We ran r2SCAN on monoclinic MnCo3As4 (P2/m, #10) and found that its saturation magnetization is 0.57 T and its spin polarization at the Fermi level is 17 %.
When Ag2CuBrCl3 (R-3m) is calculated with r2SCAN, the saturation magnetization is 0.073 T and the spin polarization at the Fermi level is -90 %.
We ran r2SCAN+U on monoclinic TlNpPuO6 (C2/m, #12) and found that its saturation magnetization is 0.20 T.
We ran r2SCAN+rVV10 on NaMnUSe4 (Imma) and found that its saturation magnetization is 0.39 T and its spin polarization at the Fermi level is 100 %.